Calculated properties

| compound | case | functional | remark | result |
|---|---|---|---|---|
| amorphous HfO2 (6.7 OH per nm²) that has undergone O-H* + WF6 → O-WF5* + HF | reaction WF5* + H2 → WHF4* + HF, supercell area 1.19 nm², p_gas = 10 Pa | transition-state theory on r2SCAN+rVV10 | not checked against measurements; one patch of a glass that a learned potential made; the precursor's own reaction is doubtful | common logarithm of the net per-site reaction rate in s⁻¹ at 150 °C, competition from other reactions ignored -16.4; common logarithm of the net per-site reaction rate in s⁻¹ at 250 °C, competition from other reactions ignored -12.8; common logarithm of the net per-site reaction rate in s⁻¹ at 350 °C, competition from other reactions ignored -10.4; common logarithm of the net per-site reaction rate in s⁻¹ at 450 °C, competition from other reactions ignored -8.7 |
| bare Cu(111) surface | reaction Co(CO)3(NO) → Co(CO)2(NO)* + CO* at a full inhibitor layer of butanethiol (bound by BuSH → C4H9S* + ½ H2; 6.1 per nm²), less one molecule per cell,, supercell area 1.48 nm², p_gas = 10 Pa | transition-state theory on rev-vdW-DF2//r2SCAN+rVV10 | not checked against measurements; from a constrained structure, not a true saddle; the inhibitors move aside, over an unknown barrier; the product can fall back, so it assumes a further step that takes 1 s; the top may be a constrained point on the way into the layer; with estimated vibrations | common logarithm of the net per-site reaction rate in s⁻¹ at 150 °C, competition from other reactions ignored -24.1; common logarithm of the net per-site reaction rate in s⁻¹ at 250 °C, competition from other reactions ignored -21.9; common logarithm of the net per-site reaction rate in s⁻¹ at 350 °C, competition from other reactions ignored -20.5 |
| NH2-functionalized α-cristobalite SiO2(101) (4.9 groups nm⁻²) | reaction N-H* + Hf(NEtMe)4 → N-Hf(NEtMe)3* + HNEtMe (Hf(NEtMe)4 = tetrakis(ethylmethylamido)hafnium), supercell area 1.63 nm², p_gas = 10 Pa | transition-state theory on rev-vdW-DF2//r2SCAN+rVV10 | this method missed its lab check on sticking probabilities; the slab has a lower form; the surface is metastable, as it has a lower form | common logarithm of the net per-site reaction rate in s⁻¹ at 150 °C, competition from other reactions ignored -1.5; common logarithm of the net per-site reaction rate in s⁻¹ at 250 °C, competition from other reactions ignored -2.3; common logarithm of the net per-site reaction rate in s⁻¹ at 350 °C, competition from other reactions ignored -2.8; common logarithm of the net per-site reaction rate in s⁻¹ at 450 °C, competition from other reactions ignored -3.1 |
| bare W(110) | reaction C5H7N2* + H2O → IMe + OH* at a full inhibitor layer of 1,3-dimethylimidazol-2-ylidene (bound by IMe → C5H7N2* + ½ H2; 3.4 per nm²), 1.48 nm² cell, gas at 10 Pa | transition-state theory on optB88-vdW//r2SCAN+rVV10 | r2SCAN+rVV10 missed its lab check on layers' densities and losses; other bonds change too; the loss may only thin the layer | common logarithm of the net per-site reaction rate in s⁻¹ at 150 °C, competition from other reactions ignored -3.2; common logarithm of the net per-site reaction rate in s⁻¹ at 250 °C, competition from other reactions ignored -1.2; common logarithm of the net per-site reaction rate in s⁻¹ at 350 °C, competition from other reactions ignored -0.5; common logarithm of the net per-site reaction rate in s⁻¹ at 450 °C, competition from other reactions ignored -0.2 |
| bare Ru(0001) surface | reaction HfCp2Me2 → C12H15Hf* + H* (by C-H scission; HfCp2Me2 = bis(cyclopentadienyl)dimethylhafnium) at a full inhibitor layer of aniline (bound by aniline → C6H6N* + ½ H2; 1.9 per nm²), less one molecule per cell,, supercell area 1.57 nm², p_gas = 10 Pa | transition-state theory on r2SCAN+rVV10 | not checked against measurements; assumes that the H is carried off; with estimated vibrations | common logarithm of the net per-site reaction rate in s⁻¹ at 150 °C, competition from other reactions ignored 4.1; common logarithm of the net per-site reaction rate in s⁻¹ at 250 °C, competition from other reactions ignored 4.1; common logarithm of the net per-site reaction rate in s⁻¹ at 350 °C, competition from other reactions ignored 4.1 |
| bare TiN(100) | reaction C4H10O3P* + H2 → BuPO3H2 + H* at a full inhibitor layer of butylphosphonic acid (bound by BuPO3H2 → PC4H10O3* + ½ H2; 5.6 per nm²), 1.78 nm² cell, gas at 10 Pa | transition-state theory on optB88-vdW//r2SCAN+rVV10 | r2SCAN+rVV10 missed its lab check on layers' densities and losses; a higher saddle may lie on the way | common logarithm of the net per-site reaction rate in s⁻¹ at 150 °C, competition from other reactions ignored -36.8; common logarithm of the net per-site reaction rate in s⁻¹ at 250 °C, competition from other reactions ignored -27.5; common logarithm of the net per-site reaction rate in s⁻¹ at 350 °C, competition from other reactions ignored -21.2; common logarithm of the net per-site reaction rate in s⁻¹ at 450 °C, competition from other reactions ignored -16.9 |
| amorphous Al2O3 with 7.2 OH per nm² | reaction [C5H7O2]* + WCl5 → Cl* + [C5H7O2]WCl4* at a full inhibitor layer of acetylacetone (enol) (bound by Hacac + OH* → C5H7O2* + H2O; 3.6 per nm²), less one molecule per cell,, 1.11 nm² cell, gas at 10 Pa | transition-state theory on HSE06-D3(BJ)//r2SCAN+rVV10 | not checked against measurements; a surface atom is drawn up, over an unknown barrier; from a constrained structure, not a true saddle; includes a rearrangement of the surface; one patch of a glass that a learned potential made; the product can fall back, so it assumes a further step that takes 1 s; the slab has a lower form; with estimated vibrations | common logarithm of the net per-site reaction rate in s⁻¹ at 250 °C, competition from other reactions ignored 0.5; common logarithm of the net per-site reaction rate in s⁻¹ at 400 °C, competition from other reactions ignored -2.7; common logarithm of the net per-site reaction rate in s⁻¹ at 550 °C, competition from other reactions ignored -4.8 |
| Si(100)-2×1:H, with a single H on every dimer atom | reaction Si-H* + Hf(OiPr)4 → Si-Hf(OiPr)3* + iPrOH (Hf(OiPr)4 = tetraisopropoxohafnium), supercell area 2.36 nm², p_gas = 10 Pa | transition-state theory on r2SCAN+rVV10 | this method missed its lab check on sticking probabilities; with estimated vibrations | common logarithm of the net per-site reaction rate in s⁻¹ at 150 °C, competition from other reactions ignored -8.6; common logarithm of the net per-site reaction rate in s⁻¹ at 250 °C, competition from other reactions ignored -7.4; common logarithm of the net per-site reaction rate in s⁻¹ at 350 °C, competition from other reactions ignored -6.6; common logarithm of the net per-site reaction rate in s⁻¹ at 450 °C, competition from other reactions ignored -6.0 |